According to DFT-r2SCAN, Pt2NiGe (P4/mmm) has a magnetization M of 0.00 μ_B/atom.